DFT results

r2SCAN run on CuLa2Ru (#38) finished: average QTAIM charge of La = 1.17 e, average QTAIM charge of Ru = -1.41 e, average QTAIM charge of Cu = -0.94 e
r2SCAN run on B14CaCo (#74) finished: effective electron mass in the b direction = 0.36 m_0, electron effective mass along [001] = 0.62 m_0, a-axis electron effective mass = 2.0 m_0